Calculated properties

## Rb2CsKAg4S4 [C2/m]
hybrid DFT (HSE06) results
avg. NN distance at the S site (3 neighbors): 2.543 Å

## BiSBr [P21/m]
HSE06+D3 results
avg. NN distance at the S site (3 neighbors): 2.695 Å

## Sn2TiS6 [C2/m]
rVV10 results
avg. NN distance at the S site (3 neighbors): 2.569 Å

## GaS [C2/m]
r2SCAN+D3(BJ) results
avg. NN distance at the S site (3 neighbors): 2.337 Å